DFT (PBEsol) gives MnCuAlSn (P4mm) (+2.4% biaxial strain in the (001) plane) a net magnetic moment of 0.00 μB/atom.
hybrid DFT (HSE06) predicts that MgHg₄S₅ (I-4, #82) (uniaxial [110] strain of +3%, laterally clamped) has a theoretical smallest direct gap of 1.055 eV.
DFT (r2SCAN) gives In3Al3AsSb5 (Pmm2) (+1% biaxial strain in the (001) plane) an energy relative to the unstrained cell of 1.450 meV/atom and a mean in-plane stress, positive in tension of 0.746 GPa.
PET-OMat-S (machine-learned potential) gives VNiSi (F-43m, #216) (remark: without LO-TO splitting) a highest zone-center phonon frequency of 334 cm-1.
HSE06@PBE predicts that PbCaZr2O6 (R3m) has a theoretical smallest direct gap of 5.829 eV.
DFT (PBEsol) predicts that Y₂TlP₃ (P-6m2, #187) has a lattice constant a of 3.939 Å, a lattice constant c of 10.07 Å, a density of 5.828 g/cm³ and a mean distance to the nearest neighbour of 2.801 Å.
DFT (PBE) gives fluorite-type AuAl₂ a lowest optical phonon at the zone centre (negative if imaginary) of 220.0 cm⁻¹.
DFT (r2SCAN) gives alpha-cristobalite SiO2 (P41212) (remark: doubtful: it includes the strain energy of another functional's geometry) an energy relative to the P213 structure of -3.06 meV/atom.
DFT-LDA gives SiGe₅N₈ (Pm, #6) (uniaxial strain ε = -0.5% along [010]) a theoretical band gap of 2.62 eV.
Measurements on WS2 (3R, R3m) find an electronic permittivity of 6.8 (along c, from reflectance at 0.83 um, at liquid-nitrogen temperature). r²SCAN+D3(BJ)-ATM gives WS₂ (P6₃/mmc, #194) a lowest optical phonon at the zone centre (negative if imaginary) of 23.62 cm⁻¹ and a mean electronic relative permittivity of 10.59.
DFT (r2SCAN) predicts that a sheet of WMo3S8 (+4.5% uniaxial strain along a shortest lattice vector, other dimensions held) has an ionization energy of 5.89 eV.
DFT (PBE) predicts that NdNi₉Sn₄ (I4/mcm, #140) (remark: 4f levels left out) has a theoretical gap between filled and empty bands at the mesh's k-points, which can be wider than the band gap (0 if under 0.1 eV) of 0.00 eV.